DFT results

At the DFT (PBEsol) level, Sr2Pt3Sb4 in P-4m2 (remark: without LO-TO splitting) shows a top optical phonon of 201 cm-1.

At the DFT-LDA level, Cd5Pb2S6Se in R3m shows a hole mass (harmonic mean over directions) of 1.077 m_e.